First-principles data

Task: estimate the rev-vdW-DF2 result for W in place of one Ru atom 2.1 Å below the Al/Ru-terminated RuAl(110) surface (remark: this method missed its lab check on pure metals).
Answer: substitution energy (W taken from solid W, Ru returned to solid Ru) 0.33 eV and segregation energy (from the like site 4.2 Å deep, negative if this site is favored) -0.96 eV

Task: estimate the DFT (r2SCAN) result for a free-standing 0.61 nm thick (100) film of Al3Sc in Pm-3m (3 atomic layers, both faces Al-terminated, with 6 N atoms/nm² adsorbed in an ordered layer on the top face).
Answer: height of N above the film's highest atom 0.30 Å, shortest distance from adsorbed N to Al 2.07 Å and shortest distance from adsorbed N to Sc 2.44 Å

Q: What does DFT-PBEsol give for substitutional Co on the Si site at the CSL interface of B20-type CoSi(001) against O-terminated α-quartz SiO<sub>2</sub>(0001) (1 antisite/1.54 nm², 8:7 surface-cell match, twist angle 0°, strain in SiO<sub>2</sub> of 2.9% and 1.8%) (remark: not checked against measurements; an idealized interface, with no sites tried inside the SiO2; the partner has distorted; the host has moments that may be an artifact; the interface was relaxed in a higher electronic state)?
A: The segregation energy from a substitutional site in bulk CoSi (negative if bound) (most stable site) is -0.30 eV.

Q: What does ωB97M-V/SMD//B3LYP-D4 give for the Si(OH)<sub>3</sub>-NHSiH<sub>3</sub> + NH<sub>4</sub>⁺/HF<sub>2</sub>⁻ reaction in water (Si–N cleavage, silicon nitride cluster model) (explicit solvation by 3 extra waters, 1 molar etchant in preassociated form, associative channel) (remark: this method missed its lab check; ωB97M-V's Si-N barriers are far below those from measured etch rates)?
A: The Gibbs energy barrier at 25 °C (largest rise from the reactants or any minimum reached first) is 47.5 kJ/mol and the log10 of the Eyring rate per bond in s⁻¹ (25 °C, 1 mol/L of preassociated etchant) is 4.5.